Simulation summary

With HSE06, we obtain for a sulfur-for-selenium substitution in Au3VSe4 (P-43m) (1 out of 16) a ΔE_sub of -0.03 eV.
With vdW-DF2, we obtain for a lead-for-indium substitution in Mg3In (P63/mmc) (1 out of 12) (remark: doubtful: it includes the strain energy of another functional's geometry) a ΔE_sub of 0.12 eV.
With PET-OMAD-S (machine-learned potential), we obtain for a cadmium-for-bismuth substitution (5-fold site) in Ba2SrPd4Bi3 (C222) (1 out of 9) a ΔE_sub of 0.66 eV.
Calculations on a gallium-for-indium substitution in ordered In0.25Al0.75As0.5Sb0.5 (Cm) (1 out of 4) with PET-OMat-S (machine-learned potential) yield a ΔE_sub of -0.20 eV.
With HSE06, we obtain for a niobium-for-sulfur substitution in BaMgS2O8 (R-3) (1 out of 8) a ΔE_sub of 0.48 eV.
Calculations on Ga substituting for Si (next to 4 Mn and 1 Si) in MnFeSi4 (P4/mmm) (1 in 36) with HSE06 (remark: doubtful: it includes the strain energy of another functional's geometry) yield a ΔE_sub of -0.18 eV.
With PBEsol+D3(BJ), we obtain for arsenic at a substitutional site in Au (Fm-3m) (1 out of 27) (remark: doubtful: it includes the strain energy of another functional's geometry) a ΔE_sub of 0.56 eV.
With HSE06+D3(BJ), we obtain for a germanium-for-selenium substitution in 2H-NbSe2 (1 out of 16) a ΔE_sub of 2.20 eV.